Calculated properties

When the reaction Ru(PhEt)(Et-chd) → Ru(PhEt)* + Et-chd (Ru(PhEt)(Et-chd) = (1-ethyl-1,4-cyclohexadiene)(ethylbenzene)ruthenium) at a full inhibitor layer of (dimethylamino)trimethylsilane (bound by SiMe3(NMe2) + H* → SiC3H9* + C2H7N; 2.8 per nm²) on a-SiO2 with a surface OH coverage of 4.1 per nm² (1.45 nm² supercell) is calculated with HSE06-D3(BJ)//r²SCAN+rVV10 (remark: not checked against measurements; a higher saddle may lie on the way; crowded by its periodic images; from a constrained structure, not a true saddle; one patch of a glass that a learned potential made; the constraint may raise the top; the slab has a lower form; the top is only rough), the activation energy E_a referenced to the adsorbed state is 4.04 eV.
When gaseous SnCl4(PH3) (name: tetrachloro(phosphine)tin) is calculated with B2GP-PLYP-D3(BJ)//ωB97X-D3(BJ) (remark: not checked against measurements; DFT may falsely share the charge between the ion's pieces), the AIE (cation is a loosely bound fragment complex) is 9.19 eV.